VTaC [P3m1]
functional: r2SCAN meta-GGA
volume: 12.4 Å³/atom

Be<sub>2</sub>BaN<sub>2</sub> [I4/mcm]
functional: r2SCAN meta-GGA
density: 4.53 g/cm³
energy above competing phases: -109 meV/atom
cohesive energy: 4.99 eV/atom

K3BiAs6Se12 [P-3]
functional: HSE06 hybrid DFT
computed band gap: 2.08 eV

Fe<sub>8</sub>C [I4/mmm], (211) surface plane
functional: r2SCAN meta-GGA
surface energy: 2.56 J/m2

InMgAgSe<sub>3</sub> [C222<sub>1</sub>]
functional: r²SCAN+rVV10
volume: 27.0 Å³/atom

AlAg<sub>2</sub>BS<sub>4</sub> [I-4]
functional: AMSET without the carriers' screening of phonons (r²SCAN's bands fitted to HSE06's, with spin-orbit coupling)
mobility of holes at 600 K by AMSET: 6 cm²/(V s)
peak power factor with holes at 600 K by AMSET: 10.5 μW/(cm K²)
Seebeck coefficient with 10¹⁹ holes per cm³ at 600 K by AMSET: 513 μV/K
peak figure of merit with holes at 600 K for an assumed lattice: 0.46
mobility of holes at 600 K by AMSET along the second-best axis: 7 cm²/(V s)
rate at which polar phonons scatter holes in the pure crystal at 600 K: 200.9 per ps

wolframite-type magnesium tungsten oxide [P2/c]
functional: a photodiode's simulation (drift-diffusion, with HSE06's gap and AMSET on r²SCAN's bands)
photodiode bandwidth: 0.62 GHz
bandwidth-efficiency product: 0.62 GHz
saturation current density: 69.4 A/cm²
quantum efficiency at 193 nm: 100 %

PoO2 [Fm-3m]
functional: PBE0
formation energy: -0.85 eV/atom
lab value: formation enthalpy = -60 kcal/mol (298 K)

Ru<sub>6</sub>Nb<sub>2</sub>B [Fm-3m], (100) surface plane
functional: r2SCAN meta-GGA
surface energy: 2.98 J/m2

Ge3AsP2 [C2/m]
functional: HSE06 hybrid DFT
computed band gap: 1.09 eV

GeV<sub>4</sub>Se<sub>8</sub> [I-4m2]
functional: r2SCAN meta-GGA
shear modulus: 29 GPa
Young's modulus: 73 GPa

Cs2Te3 [Cmc21], (110) surface
functional: r²SCAN+rVV10
surface energy: 0.24 J/m2

AlZnON [Pmc2<sub>1</sub>]
functional: r²SCAN+rVV10
net magnetic moment: 0.00 μB/atom

Tc<sub>3</sub>P [I-42m]
functional: Meep, on r²SCAN
wire-grid extinction ratio at 365 nm: 37.5 dB
wire-grid transmittance at 365 nm: 66 %

PtK<sub>2</sub>S<sub>2</sub> [Immm]
functional: HSE06 hybrid DFT
computed band gap: 2.41 eV

Sn<sub>3</sub>Mg<sub>2</sub>O<sub>8</sub> [P4<sub>3</sub>32]
functional: r2SCAN meta-GGA
computed band gap: 3.16 eV

Zr2Ni2Pd [Immm]
functional: r2SCAN meta-GGA
volume: 16.1 Å³/atom

Zn<sub>2</sub>SrO<sub>3</sub> [Pmn2<sub>1</sub>]
functional: r2SCAN meta-GGA
remark: without LO-TO splitting
highest zone-center phonon frequency: 617 cm-1

Ni<sub>2</sub>SrSb<sub>2</sub> [I4/mmm]
functional: r²SCAN, with a core hole
mean Ni 2p3/2 binding energy with a core hole: 852.21 eV
range of the Ni 2p3/2 binding energies over the sites: 0.00 eV

K2TlGdI6 [C2]
functional: r²SCAN+rVV10, at 0 K, by one route
spontaneous polarisation: 4.9 μC/cm²

BaSb2O6 [P-31m], (2-1-12) surface
functional: r2SCAN meta-GGA
surface energy: 0.95 J/m2

ZnFe<sub>2</sub>Sb<sub>2</sub>O<sub>10</sub>H<sub>2</sub> [P2<sub>1</sub>/c]
functional: r²SCAN+U
density: 4.75 g/cm³
energy above competing phases: 174 meV/atom

chalcopyrite magnesium silicon arsenide
functional: Boltzmann equation in r²SCAN
mean lattice thermal conductivity at 300 K by the Boltzmann equation in r2SCAN: 21.06 W/(m K)
lattice thermal conductivity in its worst direction at 300 K by the Boltzmann equation in r2SCAN: 20.92 W/(m K)
ratio of the best direction's lattice thermal conductivity to the worst's at 300 K by the Boltzmann equation in r2SCAN: 1.02
mean width of the phonons, as a share of their frequency, at 300 K by the Boltzmann equation in r2SCAN: 0.53 %
share of the lattice thermal conductivity that is tunnelling between modes at 300 K by the Boltzmann equation in r2SCAN: 0.61 %

Fe13Rh3 [P4/mmm]
functional: r2SCAN meta-GGA
net magnetic moment: 2.45 μB/atom

W<sub>2</sub>Sr<sub>3</sub>O<sub>9</sub> [C2/c], (10-2) surface plane
functional: r2SCAN meta-GGA
surface energy: 0.65 J/m2

Ho7S8 [Fm-3m]
functional: r2SCAN meta-GGA
formation energy: -2.33 eV/atom

AlBaBO<sub>4</sub> [P2<sub>1</sub>/c]
functional: r2SCAN meta-GGA
volume: 14.9 Å³/atom

Ba3Si2As4 [C2/c]
functional: r²SCAN+rVV10
density: 4.69 g/cm³
energy above competing phases: -6 meV/atom
cohesive energy: 4.17 eV/atom

InSiS<sub>3</sub> [P-31m]
functional: strained cells' levels (r²SCAN, without spin-orbit coupling)
electrons' deformation potential: 3.8 eV

NaMo6Se8 [R-3], (10-11) surface
functional: r2SCAN meta-GGA
surface energy: 0.33 J/m2

LuPrO<sub>3</sub> [Pnma]
functional: r²SCANh
remark: without LO-TO splitting
highest zone-center phonon frequency: 646 cm-1

Ti2Ta2C3 [C2/m]
functional: Eliashberg theory (on r²SCAN's linear response, with PBEsol's spin-orbit correction)
Sommerfeld coefficient γ in r2SCAN, with any correction for spin-orbit coupling: 4.45 mJ/(mol K²)
superconducting temperature by anisotropic Eliashberg theory in r2SCAN, with any correction for spin-orbit coupling: 0.0 K
electron-phonon coupling λ: 0.20
superconducting temperature by isotropic Eliashberg theory: 0.0 K
product of λ and the phonons' mean square energy in r2SCAN, with any correction for spin-orbit coupling: 446 meV²
logarithmic mean energy of the phonons that couple in r2SCAN, with any correction for spin-orbit coupling: 32.5 meV